First-principles data

bare Ir(111), C atom (bonded to 3 H and N; one of 2 alike) of intact adsorbed HNMe2, coverage 0.98 per nm²
functional: RPBE ΔSCF on r²SCAN+rVV10 geometries
remark: not checked against measurements
core-level C 1s binding-energy shift (relative to C bonded to 3 H and N in gaseous HNMe2, after adding the adsorbate-free surface's work function): -0.60 eV

bare monoclinic HfO2(-111), C atom (bonded to 3 H and Si; one of 3 alike) of intact adsorbed SiMe3Cl, coverage 0.76 per nm²
functional: HSE06 ΔSCF on r²SCAN+rVV10 geometries
remark: not checked against measurements; at best metastable, as a reacted form is lower
C 1s XPS chemical shift vs. C bonded to 3 H and one Si in gas-phase TMCS: 0.10 eV

clean Mo(110), C atom (in CH3N; bonded to 3 H and N) of the adsorbed product of the step NMe2* → NMe* + CH3* (earlier: NMe2 is adsorbed alone), coverage 0.89 per nm²
functional: RPBE ΔSCF on r²SCAN+rVV10 geometries
remark: not checked against measurements; the product may have lower forms
core-level C 1s binding-energy shift (relative to C bonded to 3 H and N in gaseous HNMe2, after adding the adsorbate-free surface's work function): -1.64 eV

clean Ru(0001), C atom (in CH3; bonded to 3 H, and to 3 Ru of the surface) of the adsorbed product of the step SiMe3* → SiMe2* + Me* (earlier: SiMe3(NMe2) dissociates at its bond to NMe2), coverage 0.99 per nm²
functional: PBEsol ΔSCF on r²SCAN+rVV10 geometries
remark: not checked against measurements; the product may have lower forms
C 1s core-electron binding energy shift (ΔCEBE) from C with 3 H and one Si as bonded neighbours in an isolated DMATMS molecule, adsorbate-free work function added: -0.29 eV

amorphous SiO2 with 4.1 OH groups/nm², C atom (in C6H20AlN3; bonded to 3 H and N; C-N 1.49 Å; one of 4 alike) of reacted Al(NMe2)3 (turned into C6H20AlN3 (with H2 from the slab, on O)), coverage 0.69 per nm²
functional: HSE06 ΔSCF on r²SCAN+rVV10 geometries
remark: not checked against measurements; one small patch, and a learned potential made the glass; the surface is metastable, as it has a lower form; other products may be lower
C 1s BE shift referenced to C with 3 H and one N as bonded neighbours in Al(NMe2)3 vapour: 0.85 eV

atomistic model 4 of SiO2 on the basal planes of 4H-SiC, C atom (bonded to 1 N at 1.56 Å and 3 Si at 1.93 to 1.95 Å; bonded to the added N; 1.3 Å into the 4H-SiC from the interface at the Si face (0001) of 4H-SiC) at a C dangling bond (backed by three C, a C on a Si site of the top layer) with N in place of the C (charge 0; 0.9 Å into the 4H-SiC from the interface at the Si face (0001) of 4H-SiC) in a stack
functional: PBEsol ΔSCF on HSE06 geometries
remark: atoms' shifts narrowly missed their lab check; one small model of the interface
C 1s core-level shift (CLS) referenced to the average binding energy inside the 4H-SiC with the defect absent: 1.22 eV
carbon 1s chemical shift excluding final-state screening, referred to the average photoemission line inside the defect-free SiC (4H polytype): 1.18 eV
final-state contribution to the C 1s core-level shift relative to the mean line inside defect-free 4H-SiC: 0.04 eV

clean Cu(111), C atom (bonded to 3 H and C; 3.4 Å above the adsorbate-free surface's top heavy atom; one of 2 alike) of intact adsorbed AlEt3, coverage 1.14 per nm²
functional: PBEsol ΔSCF on r²SCAN+rVV10 geometries
remark: not checked against measurements
core-level C 1s binding-energy shift (relative to C bonded to 3 H and C in gaseous AlEt3, after adding the adsorbate-free surface's work function): -1.34 eV

bare AlN(10-10) surface, C atom (in C2H6N; bonded to 3 H and N; one of 2 alike) of reacted SiH(NMe2)3 (split into C4H13N2Si (on Al and N) and C2H6N (on Al)), coverage 1.08 per nm²
functional: HSE06 ΔSCF on r²SCAN+rVV10 geometries
remark: not checked against measurements; other products may be lower
C 1s BE shift relative to C coordinated to 3 H and one N in tris(dimethylamino)silane (TDMAS) vapor: -1.00 eV

bare Si(100), with buckled dimers (p(2×2)), C atom (in C2H6N; bonded to 3 H and N; one of 2 alike) of reacted SiH(NMe2)3 (split into C4H13N2Si (on Si) and C2H6N (on Si)), coverage 0.85 per nm²
functional: HSE06 ΔSCF on r²SCAN+rVV10 geometries
remark: not checked against measurements; other products may be lower
C 1s BE shift relative to C coordinated to 3 H and one N in tris(dimethylamino)silane (TDMAS) vapor: -0.43 eV

clean β-Si3N4(0001) slab, C atom (in C2H5; bonded to 3 H and C) of reacted ZnEt2 (split into C2H5Zn (on N and Si) and C2H5 (on Si)), coverage 0.67 per nm²
functional: PBEsol ΔSCF on r²SCAN+rVV10 geometries
remark: not checked against measurements; the surface is metastable, as it has a lower form; other products may be lower
core-level C 1s binding-energy shift (relative to C bonded to 3 H and C in gaseous ZnEt2): -0.61 eV

clean W(110), C atom (in C6H6N; bonded to H and 2 C, and to W of the surface; C-C 1.43 to 1.46 Å, C-surface W 2.49 Å) of the adsorbed product of the step aniline → NHPh* + H* (aniline dissociates at a bond to H), coverage 0.88 per nm²
functional: r²SCAN ΔSCF on r²SCAN+rVV10 geometries
remark: not checked against measurements; the product may have lower forms
C 1s core-level shift relative to C bonded to H and 2 C in gas-phase aniline (heavy-atom neighbors at 1.39 and 1.40 Å), with the work function of the adsorbate-free surface added: -0.45 eV
initial-state part of the C 1s shift (relative to C bonded to H and 2 C in gaseous aniline, 1.39 and 1.40 Å from its heavy neighbours, after adding the adsorbate-free surface's work function): 2.39 eV
final-state (screening) part of the C 1s shift (relative to C bonded to H and 2 C in gaseous aniline, 1.39 and 1.40 Å from its heavy neighbours, after adding the adsorbate-free surface's work function): -2.84 eV

bare amorphous InGaZnO4 substrate, C atom (in C2H6Ga; bonded to 3 H and Ga; C-Ga 1.97 Å) of reacted GaMe3 (split into C2H6Ga (on O) and CH3 (on Ga)), coverage 0.86 per nm²
functional: HSE06 ΔSCF on r²SCAN+rVV10 geometries
remark: not checked against measurements; one small patch, and a learned potential made the glass; other products may be lower
C 1s CLS (ref.: C bonded to 3 H and Ga in GaMe3 gas): 0.41 eV